Neutral Cu at an interstitial site (Cuᵢ) in F₆InMoZn (No. 149) (supercell of 27 atoms) was studied in OFR2, where its net spin magnetic moment per cell equals 10 μB and its max. atomic spin moment ms equals 2.550 μB.

Within TASK, Hg at the B position (HgB) (site 3 of 3) in B₂BeC₂ (No. 59) (1 of 16 replaced) (remark: doubtful: the moment doesn't fit the electron count, so bands are partly filled on this k-mesh) is found to have a net spin magnetic moment per cell of 1.123 μB and a max. atomic spin moment ms of 0.183 μB.

Sb at the Zn position (SbZn) in copper zinc silicon sulfide (Cu₂ZnSiS₄) (No. 31) (1 of 4 replaced) was studied in DFT-LDA, where its net spin magnetic moment per cell equals 1 μB and its max. atomic spin moment ms equals 0.455 μB.

Cr at the Ti position (CrTi) in ramsdellite titanium dioxide (No. 62) (1 of 8 replaced) was studied in r²SCAN, where its net spin magnetic moment per cell equals 2 μB and its max. atomic spin moment ms equals 1.744 μB.